First-principles data

SiCl3(ads) → SiCl2(ads) + Cl(ads) on Si-terminated tetragonal WSi2(112) / optB88-vdW//rev-vdW-DF2 (remark: the same calculation in rev-vdW-DF2 missed its lab check) / activation energy from the adsorbed reactant 0.35 eV
reaction Mo((CH3)3CN)2Cl2* → Mo((CH3)3CN)2Cl* + Cl* on Mo(110) / r²SCAN+rVV10//rev-vdW-DF2 (remark: the same calculation in rev-vdW-DF2 missed its lab check; it probably has a faster way to split; an earlier saddle may be higher) / activation energy from the adsorbed reactant 0.06 eV / Ea,app (from the gas-phase reactant) -6.06 eV